## aqueous cleavage of the In-O bond of In(OH)2(H2O)-OGa(OH)2(H2O) (a cluster model of an oxide of In, Ga, Zn or Sn, such as IGZO or ITO) by HF2⁻, 3 further explicit waters, etchant at 1 mol/L, a path on which the metal first binds the new group
ωB97M-V/SMD//B3LYP-D4 results
remark: this method missed its lab check; includes the metal's uptake of water; the metal may hold too few waters; forms with a further bridge, which can be much lower, were left out
free energy of the product complex with respect to the isolated reactants at 25 °C: -60.0 kJ mol⁻¹

## Ta2C (space group P-3m1, No. 164), interstitial Fe (Fe_i)
optB86b-vdW on r2SCAN geometries results
remark: not checked against measurements
E_sol(Fe) vs. bulk Fe: 4.07 eV

## non-crystalline In–Ga–Zn oxide with [In]:[Ga]:[Zn] = 3:1:1, 10 O atoms (those within 4 Å of the defect) at an O vacancy (charge +2; the missing O was bonded to 3 In and 1 Zn; nearest metals Zn at 2.1 Å, In at 2.3 Å, In at 2.4 Å, In at 2.6 Å and Ga at 3.8 Å)
r2SCAN meta-GGA results
remark: not checked against measurements; a learned potential made the glass; without the cell's charged background, about 0.2 eV higher per unit of positive charge
mean initial-state ΔEB(O 1s) relative to the same atoms with no defect: 0.35 eV

## adsorbed HBr on Al3Sc(111) (mixed Al/Sc termination, Br precoverage 8.6 nm⁻²), 1.16 nm² cell
RPBE//rev-vdW-DF2 results
remark: the same calculation in rev-vdW-DF2 missed its lab check on clean surfaces; an adsorbed state may be short-lived; it binds differently on the clean surface
E_ads − E_ads(clean surface), positive if weaker: 0.11 eV

## alpha-Ge, substitutional Ir (Ir_Ge), at the measured lattice, charge -1, atom: Ge with 1 Ir at 2.35 Å and 3 Ge at 2.44 to 2.49 Å, 2.3 Å from the defect
r2SCAN ΔSCF results
remark: such values missed their lab check; the ground state's spin is unsure; one k-point can split like atoms by about 0.3 eV
Ge 2p core-level shift (CLS) referenced to the ideal bulk crystal: -0.44 eV
initial-state term of ΔEB(Ge 2p) (defective minus perfect crystal): -0.42 eV
final-state contribution to the Ge 2p core-level shift relative to the perfect crystal: -0.02 eV

## EtOH adsorbed on fluorinated bixbyite In2O3(111), with 10.1 F per nm², coverage 0.56 per nm², intact
r2SCAN+rVV10 results
remark: not checked against measurements; one of several forms of this termination; a bond of the surface opens
adsorption energy, negative when adsorption is favourable: -1.55 eV

## Si–O scission in SiO2 by NH2OH(aq) (attacking atom: O, cluster model: SiF3-OSiH3), 3 further explicit waters, etchant at 1 mol/L, associative path
ωB97M-V/SMD//B3LYP-D4 results
remark: this method missed its lab check
Gibbs free energy of the reactant complex relative to the separated reactants at 25 °C: 23.4 kJ mol⁻¹
free energy of the Si–O bond-forming transition state TS1 relative to the isolated reactants at 25 °C: 25.4 kJ mol⁻¹
Gibbs free energy of the first intermediate (adduct) relative to the separated reactants at 25 °C: 18.9 kJ mol⁻¹
free energy of the hydrogen-transfer transition state TS2 with respect to the isolated reactants at 25 °C: 26.7 kJ mol⁻¹
ΔG of the second intermediate vs. separated reactants (adduct, 25 °C): -19.5 kJ mol⁻¹
ΔG(TS3, Si–O formation) vs. separated reactants at 25 °C: -3.6 kJ mol⁻¹

## W2C (space group P-31m, No. 162), Zn diffusion via vacancies, on W's site, paired with a vacancy of W
PBEsol on r2SCAN geometries results
remark: not checked against measurements; activation energies built on it missed their lab check
energy barrier for migration parallel to [001]: 2.79 eV
upper bound on the 3D migration barrier: 3.39 eV
highest saddle-point energy for solute jumps, relative to the most stable solute–vacancy pair: 2.54 eV

## A-La2O3, Zr at the La position next to F at the O position (Zr_La–F_O), charge +1, spin 1/2, on the O site with 6 La at a mean 2.73 Å, about C1 symmetry, nucleus: La with 6 O at 2.32 to 2.66 Å and 1 F at 2.76 Å, 4.08 Å from the atom with the most spin
HSE06 hybrid DFT results
remark: hardly checked against measurements for such a metal; the isotropic part lacks core polarization
A_iso(¹³⁹La): 12.5 MHz
lanthanum-139 axial hyperfine parameter b (with A∥ = a + 2b): 0.82 MHz

## beta-Ga2O3 (space group C2/m), S on O's site, charge +1, spin 1/2, on the O site with 3 Ga at a mean 1.91 Å, about C1 symmetry, nucleus: Ga with 4 O at 1.82 to 1.87 Å, 2.98 Å from the atom with the most spin
DD-PBE0 on HSE06 geometries results
remark: this charge is never the stable one; the isotropic part lacks core polarization
isotropic hf interaction constant a of ⁶⁹Ga: -34.2 MHz
Ga-69 dipolar hyperfine constant A_dip (A∥ = A_iso + 2A_dip): -0.90 MHz

## amorphous indium gallium oxide (In:Ga = 1:2 in atomic ratio) with interstitial hydrogen, 180-atom sample no. 2
r2SCAN + transition-state theory results
remark: a learned potential made the glass; the activation energy is too high, to judge by measurements
log₁₀(D / cm² s⁻¹) in charge state +1 at 100 °C: -17.7
log₁₀(D / cm² s⁻¹) in charge state +1 at 200 °C: -14.3
log₁₀(D / cm² s⁻¹) in charge state +1 at 300 °C: -12.1
log₁₀(D / cm² s⁻¹) in charge state +1 at 400 °C: -10.5

## Zn adatom at a close-packed Nb(110) step
r2SCAN+rVV10 results
remark: the program warned about an electronic state; the slab's magnetism may be an artefact
step-foot site energy referenced to the terrace: -0.634 eV

## β-Si3N4(0001) with 6.0 OH and 6.0 NH per nm², surface O atom (bonded to H and Si, and to Mg of the adsorbate; donating an H bond to N; level with the adsorbate-free surface's top heavy atom) beside intact adsorbed MgCp2, coverage 0.67 per nm²
r2SCAN+rVV10 results
remark: the surface is metastable, as it has a lower form
interatomic distance between bonded O and H atoms: 0.99 Å
interatomic distance between bonded O and Si atoms: 1.66 Å
O–Mg(ads) bond length: 2.17 Å
H···N distance of the donated hydrogen bond: 1.81 Å

## non-crystalline In–Ga–Zn oxide with [In]:[Ga]:[Zn] = 4:2:3, In atom (neighbours O at 2.02, 2.06, 2.14, 2.15 and 2.25 Å; nearest metal In at 3.26 Å; 4.81 Å from the defect) at an O vacancy with one H 3.5 Å away (charge 0; as H on metal; the missing O was bonded to 1 In, 1 Ga and 2 Zn; the metals nearest to the vacant site are In at 1.7 Å, In at 2.2 Å, In at 2.3 Å, Zn at 2.9 Å and Ga at 3.4 Å)
LAK on r2SCAN geometries results
remark: a learned potential made the glass; this form is never the stable one in HSE06
local s spin magnetization inside the PAW sphere: 0.003 electrons
p-projected spin density integrated over the atomic PAW sphere: 0.002 electrons
d component of the site-projected spin magnetisation (PAW sphere): 0.001 electrons

## half-monolayer O on Mo(110), (2×1) structure with O in threefold-coordinated hollow sites, one impact of a neutral 25 eV Ar atom, incident along the normal, on a line that passes 0.97 Å from Mo 0.1 Å below the top and 1.70 Å from Mo at the top, slab at 0 K, at the moment of the greatest force on the projectile
RPBE on r2SCAN geometries results
remark: not checked against measurements; one trajectory, not a mean
potential energy U, with U = 0 for the slab at rest and the projectile infinitely far away: 15.79 eV

## Ta/Pt(111) (single adatom, 3% biaxial compression)
transition-state theory on RPBE with r2SCAN+rVV10's prefactor results
remark: not checked against measurements
adatom hop rate per path along the easy diffusion direction at 25 °C: 1.5e+11 s⁻¹

## gas-phase dissociative ionization e⁻ + TaF4(SMe) → TaF4 + SMe⁺ (rearranged) + 2 e⁻
B2GP-PLYP-D3(BJ)//ωB97X-D3(BJ) results
remark: not checked against measurements
thermochemical threshold Eth(0 K): 11.27 eV

## SiH2CH3 at Si-terminated MoSi2(112) (tetragonal polymorph) precovered by 1.8 C6H6 per nm², 1.65 nm² cell
optB88-vdW//rev-vdW-DF2 results
remark: the same calculation in rev-vdW-DF2 missed its lab check on clean surfaces
formation energy relative to CH4(g), SiH4(g) and H2(g): -0.53 eV

## Zn4SeS3 (space group P-43m, No. 215), C at the Se position (C_Se), an ordered alloy
DD-RSH-CAM results
trap level Et − Ev (2+/3+): 0.74 eV
trap depth Ec − Et (2+/3+): 2.97 eV
trap level Et − Ev (0/2+): 0.82 eV
trap depth Ec − Et (0/2+): 2.88 eV
acceptor ionization energy (-/0): 1.36 eV
trap depth Ec − Et (-/0): 2.35 eV

## the aqueous oxidation of the Si-H bond of Si(OSiH3)2(SiH3)-H (a cluster model of silicon's native oxide) by H2O2 with NH3, 3 further explicit waters, etchant at 1 mol/L, its parts already together, multistep oxidation
ωB97M-V/C-PCM//B3LYP-D4 results
remark: this method missed its lab check; the change with temperature is unreliable; probably too high, as this functional overestimates saddles with a long O-O bond
log10(k_Eyring/s⁻¹) per bond at 80 °C with 1 mol/L pre-associated etchant: -2.1

## Si interstitial near the SiO2/Si3N4 interface, 0.5 Å into the amorphous SiO2 from interface 1, bonded to 1 N + 3 O at charge +2, bonded to 1 O + 1 Si at charge -1
HISS results
remark: one site in one model; shallow levels aren't counted; includes a wider rearrangement of the stack; probably a metastable form; the defect moves or rebonds away from this site
stable charge state q at EF = EV (amorphous Si3N4): 2 e

## a 4-atom Re cluster on bare CoSi2(111), ending in a Si-Co-Si trilayer, lowest form found, unreacted with the surface
r2SCAN+rVV10 results
remark: this method missed its lab check; a much lower form counts as reacted only by a slightly stretched bond; rests on an intact structure that is metastable against reacting with the surface
island binding energy per atom with respect to well-separated adatoms (> 0 if bound): -0.77 eV
E_(N−1) + E1 − EN (adsorbed clusters and isolated adatom): 0.25 eV
formation energy per atom relative to the bulk metal: 1.25 eV
energy released per atom on forming the adsorbed cluster from free gas-phase atoms (positive if exothermic): 6.71 eV
energy required to break up into separate 2- and 2-atom clusters on the surface: 4.53 eV

## a-InZnO (In:Zn = 1:5), Zn atom (bonded to 4 O; 3.66 Å from the defect) at an O vacancy holding two H (charge 0; as two H on metals; the missing O was bonded to 4 Zn; nearest metals Zn at 1.9 Å, Zn at 1.9 Å, Zn at 2.3 Å, Zn at 2.4 Å and Zn at 3.1 Å)
HSE06 on r2SCAN geometries results
remark: such values missed their lab check; a learned potential made the glass
zinc-67 quadrupolar coupling C_Q: 16.1 MHz

## non-crystalline In–Ga–Zn oxide with [In]:[Ga]:[Zn] = 2:3:1, O atom (bonded to 1 In, 1 Ga and 1 Zn; 2.92 Å from the defect) at an O vacancy holding one H (charge -1; as H on metal; the missing O was bonded to 1 In, 1 Ga and 2 Zn; nearest metals Zn at 1.8 Å, Zn at 1.9 Å, Ga at 2.1 Å, In at 2.4 Å and In at 3.4 Å)
r2SCAN meta-GGA results
remark: such values missed their lab check; a learned potential made the glass; metals trap two of the electrons, and in HSE06 such forms are almost never as stable as charge +1
C_Q (e²qQ/h) of ¹⁷O: 4.38 MHz
quadrupolar asymmetry parameter ηQ: 0.32

## aqueous hydrolysis of the germanium model compound Ge(GeH3)(OH)2-GeH3 at the Ge-Ge bond, 2 further explicit waters, in pure water, direct path with no adduct
LC-ωPBE-D3(BJ)/SMD//B3LYP-D4 results
remark: this method missed its lab check
Gibbs free energy of the reactant complex relative to the separated reactants at 25 °C: 14.0 kJ mol⁻¹
G_TS1 − ΣG(isolated reactants) at 25 °C (forming Ge–O and breaking Ge–Ge with H transfer): 162.2 kJ mol⁻¹
free energy at 25 °C of the bond-cleaved intermediate with a new group on the centre, relative to the isolated reactants: 147.2 kJ mol⁻¹
free energy of the product complex with respect to the isolated reactants at 25 °C: 7.7 kJ mol⁻¹

## Nb segregant at the Ta-terminated Cu(111)/WC-type TaN(0001) coincidence interface, one solute atom per 0.66 nm², matched at 4:3 surface cells, rotated by 30°, TaN strained by -0.6% and -0.6%
RPBE results
remark: the same calculation in r2SCAN missed its lab check; an idealized interface, with no sites tried inside the TaN; the conductor would break within itself first
solute-induced change in the work of separation per solute atom in the Rice-Wang model, solute on the TaN side after fracture (negative = embrittling): 0.48 eV

## amorphous Al2O3 on amorphous In3GaZn2O8, added F atom (bonded to 1 Al at 1.83 Å and 1 Ga at 1.95 Å with an angle of 133°; 0.7 Å into the amorphous In3GaZn2O8 from the interface) at an O vacancy with added 2 F (charge 0; 0.7 Å into the amorphous In3GaZn2O8 from the interface) in a stack
r2SCAN ΔSCF on HSE06 geometries results
remark: atoms' shifts narrowly missed their lab check; one small model of the interface
F 1s core-level binding energy referenced to the a-In3GaZn2O8 VBM (calibrated against one experimental line): 683.81 eV

## the product complex of the gas-phase ligand exchange Ir(hfac)(CO)2 + Al(CH3)3 → Ir(CH3)(CO)2 + Al(hfac)(CH3)2, singlet; hfac: hexafluoroacetylacetonate
ωB97X-D3(BJ) results
entropy relative to the separated reactants at 298 K and 1 bar: -188.2 J/(mol K)
additional inter-reactant Ir–Al bond distance: 2.36 Å
MBO of the extra Ir–Al bond between the two reactants: 0.86
additional inter-reactant Ir–C bond distance: 2.13 Å
MBO of the extra Ir–C bond between the two reactants: 0.78
Hirshfeld group charge Q of the atoms originating from the first reactant: -0.02 e

## surface obtained from bare rutile GeO2(110) by removing 3.7 O per nm² and incorporating 2 Cl for every O lost, 1.07 nm² cell
r2SCAN+rVV10 results
remark: from a provisional projection; sensitive to the slab's thickness
ICOHP_avg,before of retained Ge–O back bonds for surface Ge that ends up bonded to 1 added Cl: -5.73 eV
final-state average ICOHP of the unbroken back bonds to O of surface Ge atoms having 1 added Cl neighbours: -5.49 eV

## Si4O5N2 film on the Si(001) substrate, Si atom (bonded to 1 O at 1.65 Å, 2 N at 1.75 to 1.80 Å and 1 Si at 2.48 Å; 1.4 Å from the defect's centre; 3.8 Å into the amorphous Si4O5N2 from the interface) at an O vacancy (charge 0; 4.2 Å into the amorphous Si4O5N2 from the interface) in a stack
HSE06 ΔSCF results
remark: atoms' shifts narrowly missed their lab check; one small model of the interface; the frozen core made Si's shifts 12% too large in test molecules
Si 2p core-level shift relative to the same atom in the defect-free structure: -0.37 eV

## α-cristobalite SiO2(101) with 2.4 OSiMe3 and 2.4 OH per nm², band of the Si-O stretch of OH bonded to Si (mixed with the motion of the slab's own bonds; one mode per cell) at the reacting site before the step O-H* + SiMe3(NMe2) → O-SiMe3* + HNMe2, 1.6 nm² cell
DFT (PBEsol) results
remark: not checked against measurements; one of several forms of this termination; rough, from few k-points
in-plane IR intensity per cell (x + y): 100 km/mol

## zinc-blende SiGe (space group F-43m, No. 216), Ag at the Si position (Ag_Si), an ordered alloy, net spin 1 μB at charge 0 and 2 μB at charge -1
HSE06 hybrid DFT results
remark: the spin is unsure; such energies were too low in their lab check
vertical PL energy, conduction band electron captured by the defect at q = 0: 0.51 eV
vertical defect-to-conduction-band transition energy, initial charge -1: 0.68 eV
vertical transition energy for radiative hole capture, initial charge state -1: 0.41 eV
vertical photoionization energy for hole emission from charge state 0: 0.58 eV